{"compound": "amorphous In-Ga-Zn oxide (In:Ga:Zn = 5:1:6)", "system": "O atom (bonded to 1 In and 2 Zn; 2.78 Å from the defect) at an O vacancy holding one H (charge -1; as H on metal; the missing O was bonded to 2 In and 2 Zn; nearest metals Zn at 1.9 Å, In at 2.1 Å, In at 2.1 Å, Zn at 2.5 Å and In at 3.2 Å)", "method": "DFT (r2SCAN)", "remark": "not checked against measurements; a learned potential made the glass; it may ionize in a larger cell; metals trap two of the electrons, and in HSE06 such forms are almost never as stable as charge +1; without the cell's charged background, about 0.2 eV higher per unit of positive charge; with the core hole its sign may differ", "O 1s XPS binding energy shift (initial-state approximation) referenced to the mean of all O sites in the defect-free film [eV]": 0.20, "initial-state O 1s core-level binding energy shift relative to the same atom in the defect-free structure [eV]": -0.04}
{"compound": "tetragonal (P42/nmc) HfO2 co-doped with Gd on 12.5% and Ti on 6.25% of the cation sites, with compensating vacancies on 3.12% of the O sites", "system": "stress-free, one quasi-random Hf26Gd4Ti2O62 cell", "method": "DFT (PBEsol)", "remark": "the same calculation in r2SCAN+rVV10 missed its lab check; the polar phase is strongly distorted; the tetragonal cell is distorted, and is tetragonal only on average; nearer to cubic than to tetragonal", "energy relative to the polar orthorhombic Pca2_1 phase [meV per formula unit]": -31.6}
{"compound": "the gas-phase abstraction SiH2(CH3)2 + Br → SiH(CH3)2 + HBr", "method": "ωB97M-V//ωB97X-D3(BJ)", "enthalpy change from reactants to products at 298 K [kJ/mol]": 37.3, "reaction Gibbs energy ΔrG at 100 °C and 1 bar [kJ/mol]": 24.6, "reaction Gibbs energy ΔrG at 200 °C and 1 bar [kJ/mol]": 21.1, "reaction Gibbs energy ΔrG at 300 °C and 1 bar [kJ/mol]": 17.7, "reaction Gibbs energy ΔrG at 400 °C and 1 bar [kJ/mol]": 14.4}
{"compound": "3-atom silver nucleus on the clean TiN(100) surface", "system": "lowest form found, unreacted with the surface", "method": "RPBE", "remark": "the same calculation in r2SCAN+rVV10 missed its lab check; the program warned about an electronic state", "dissociation energy for loss of one atom as an isolated adatom [eV]": 0.71}
{"compound": "amorphous In-Ga mixed oxide with a molar In-to-Ga ratio of 1:1", "system": "O atom (bonded to 1 In and 2 Ga; 3.70 Å from the defect) at an O vacancy holding one H (charge +1; as H on metal; the missing O was bonded to 2 In and 1 Ga; nearest metals In at 1.8 Å, In at 2.0 Å, Ga at 2.8 Å, In at 3.6 Å and Ga at 3.7 Å)", "method": "LAK on r²SCAN geometries", "remark": "such values missed their lab check; a learned potential made the glass; includes a lasting rearrangement of the glass", "¹⁷O C_Q [MHz]": 4.30}
{"compound": "SiH3(NMe2) adsorbed on bare θ-TaN(0001), ending in Ta", "system": "coverage 1.12 per nm², intact", "method": "r²SCAN+rVV10", "remark": "the surface is metastable, as it has a lower form; at best metastable, as a reacted form is lower in r2SCAN+rVV10", "net Bader charge of the adsorbate [e]": -0.94, "ΔWF on adsorption [eV]": -0.98}
{"compound": "a-SiO2 surface at a coverage of 4.1 OH/nm²", "system": "band of the O-H stretch of hydrogen-bonded OH bonded to Si (one mode per cell) at the reacting site after the step O-H* + O-SiCl3* → (O)2SiCl2* + HCl (earlier: SiCl4 binds at O-H and loses Cl as HCl), 1.5 nm² cell", "method": "r²SCAN+rVV10", "remark": "such values missed their lab check in r2SCAN+rVV10; one small patch, and a learned potential made the glass; the product may have lower forms", "harmonic vibrational wavenumber ν̃ [cm⁻¹]": 3693, "vibrational wavenumber in the harmonic approximation with hydrogen exchanged for deuterium [cm⁻¹]": 2690}
{"compound": "near-interfacial S-vacancy defect in a stack of hexagonal BN on single-layer MoS2", "system": "1.5 Å into the monolayer MoS2 from interface 2, at a site bonded to 3 Mo", "method": "HSE06+D3(BJ)", "remark": "one site in one model", "integrated spin density in charge state -2 [μB]": 2, "smallest Mo-Mo interatomic distance across the vacant site (charge state -2) [Å]": 3.16, "maximum Hirshfeld spin moment on a single atom (Mo), charge state -2 [μB]": 0.68}